First-principles data

rutile VO2 (space group P4_2/mnm) by r2SCAN+U => other spins edge below the valence band top 0.72 eV, other spins edge above the conduction band bottom 0.93 eV
RbRh(SeO4)2 (space group R-3) by r2SCAN meta-GGA => distance to the next valence band 0.31 eV
Y2MgTe4 (space group C2/m) by r2SCAN+rVV10 => electrons per atom (filled shells, Y 4d) 1.9, electrons per atom (filled shells, Te 5s) 1.8, band centre from the valence band top (filled shells, Te 5s) -10.51 eV, electrons per atom (filled shells, Te 5p) 4.8, band centre from the valence band top (filled shells, Te 5p) -2.06 eV
ErS2 (space group P2_1/c) by r2SCAN meta-GGA => mean electron effective mass 0.37 electron masses
Ag2MnSnS4 (space group I-42m) by r2SCAN shifted to the HSE06 gap => computed onset above band gap 0.03 eV, onset of direct absorption at 10 per μm 2.62 eV, direct absorption at 589 nm 5.8 per μm, efficiency of an ideal solar cell 0.5 μm thick by direct absorption 30.1 %
CaTiW(PO4)3 (space group Cc) by r2SCAN+U => bulk over shear modulus 3.13, longitudinal sound speed 7.10 km/s, transverse sound speed 3.36 km/s, mean sound speed 3.78 km/s, Debye temperature 475 K, minimum lattice thermal conductivity 1.4 W/(m K)
BiGa2Al(BO3)4 (space group C2) by r2SCAN meta-GGA => electron density of states mass 1.7 m_e, effective density of conduction states at 300 K 5.6e+19 per cm³, distance to the next conduction band 0.62 eV, hole mass 2.0 m_e, hole density of states mass 3.3 m_e, effective density of valence states at 300 K 1.5e+20 per cm³
Pt7AlSn2 (space group I4/mmm) by r2SCAN meta-GGA => interband ε2 (0.5 eV) 118, interband ε2 (0.75 eV) 54, interband ε2 (1 eV) 21, interband ε2 (1.25 eV) 20, interband ε2 (1.5 eV) 21, interband ε2 (2 eV) 21
Sc2Pd2Al (space group C2/c) by r2SCAN meta-GGA => quadrupole coupling size (Pd) 210 MHz, highest NQR line (Pd) 60.8 MHz, field gradient Vzz (Al) -1.73 ×10²¹ V/m², field gradient's asymmetry (Al) 0.34, quadrupole coupling size (Al) 6.12 MHz, highest NQR line (Al) 1.80 MHz
Sc6SiSe2S3 (space group C2/m) by r2SCAN meta-GGA => permittivity at 633 nm (ε1) 3.2, permittivity at 633 nm (ε2) 5.2
Sr2CaBi2Cu2O8 (space group Ccc2) by r2SCAN+rVV10 => nearest neighbours (Cu–O) 1.90 Å, nearest neighbours (Bi–O) 2.01 Å, nearest neighbours (Ca–O) 2.45 Å, nearest neighbours (Sr–O) 2.55 Å
V2MoB2 (space group P4/mbm) by r2SCAN meta-GGA => mean Bader basin volume (V) 8.8 Å³, mean Bader basin volume (Mo) 14.4 Å³, mean Bader basin volume (B) 9.9 Å³
Cs3BaPb2Cl9 (space group P-3m1) by r2SCAN+rVV10 => energy above hull 64 meV/atom, cohesive energy 3.58 eV/atom, density 3.70 g/cm³, formation energy with spin-orbit coupling -2.038 eV/atom
GdCr3(BO3)4 (space group R32) by r2SCAN+U => hole mass (in the ab plane) 3.6 m_e, hole mass (along c) 3.8 m_e
Rb3TiF6 (space group P-1) by r2SCAN+U => field gradient Vzz (Ti) 8.31 ×10²¹ V/m², field gradient's asymmetry (Ti) 0.32, quadrupole coupling size (Ti) 49.7 MHz, highest NQR line (Ti) 10.5 MHz
Ta2Nb5Sn (space group I4/mmm) by r2SCAN meta-GGA => volume 18.5 Å³ per atom
Mn6GaSnC2 (space group P4/mmm) by r2SCAN meta-GGA => log moment slope with log volume 0.79, hydrostatic bulk modulus 104 GPa
CrTa2O5N (space group Cmmm) by r2SCAN+U => largest spin moment within a sphere 2.45 μB
Ta2PdSe4S2 (space group C2/m) by r2SCAN+rVV10 => elastic constant (C46) -5.4 GPa
Ca4MgAl3 (space group Pbcm) by r2SCAN meta-GGA => states at the Fermi level 0.36 per eV per atom
low-temperature La2WO6 by r2SCAN shifted to the HSE06 gap => onset of direct absorption at 1 per μm 4.84 eV, computed onset above band gap 0.07 eV, onset of direct absorption at 10 per μm 5.01 eV, direct absorption at 589 nm 0.00 per μm, efficiency of an ideal solar cell 0.5 μm thick by direct absorption 0.0 %
Mg5ZrRh6 (space group Cmmm) by r2SCAN meta-GGA => states at the Fermi level 0.39 per eV per atom
TlGeBr2Cl (space group Cm) by r2SCAN+rVV10 => volume 32.3 Å³ per atom
K3Mg2ZnF9 (space group P-3m1) by r2SCAN meta-GGA => distance to the next valence band 0.00 eV
SrCaAu4 (space group P6/mmm) by r2SCAN meta-GGA => interband ε2 (0.5 eV) 32, interband ε2 (0.75 eV) 6.7, interband ε2 (1 eV) 3.0, interband ε2 (1.25 eV) 3.2, interband ε2 (1.5 eV) 11, interband ε2 (2 eV) 11
TiCoRuSi (space group F-43m) by r2SCAN meta-GGA => reflectance (450 nm) 54 %, reflectance (550 nm) 46 %, reflectance (633 nm) 43 %, reflectance (650 nm) 44 %
MoPt3Si4 (space group Pnma) by r2SCAN meta-GGA => mean interband ε2 from 800 to 2500 nm 19
GdYH2I4 (space group P-6m2) by r2SCAN+rVV10 shifted to the HSE06 gap => refractive index at long wavelengths 2.23, electronic permittivity 4.98, refractive index at 589 nm 2.31, birefringence at long wavelengths 0.017, birefringence at 589 nm 0.025, Abbe number 21
HgGa2I2 (space group R-3m) by r2SCAN+rVV10 shifted to the HSE06 gap => computed onset above band gap 1.20 eV, onset of direct absorption at 10 per μm 1.85 eV, direct absorption at 589 nm 30 per μm, efficiency of an ideal solar cell 0.5 μm thick by direct absorption 5.3 %
Sr2Ir2Al (space group Immm) by r2SCAN meta-GGA => absorption of a small sphere in water (400 to 700 nm) 16 μm²/μm³, absorption of a small sphere in water (700 to 1350 nm) 6.3 μm²/μm³
Ca8As3PI4 (space group R-3m) by r2SCAN+rVV10 => field gradient Vzz (As) 3.12 ×10²¹ V/m², field gradient's asymmetry (As) 0.27, quadrupole coupling size (As) 23.5 MHz, highest NQR line (As) 11.9 MHz, field gradient Vzz (P) 1.33 ×10²¹ V/m², field gradient's asymmetry (P) 0.00
Co3Ni (space group R-3m) by r2SCAN meta-GGA (remark: metallic, and in good metals electrons carry most of the heat) => bulk over shear modulus 2.13, longitudinal sound speed 6.24 km/s, transverse sound speed 3.35 km/s, mean sound speed 3.74 km/s, Debye temperature 506 K, minimum lattice thermal conductivity 1.5 W/(m K)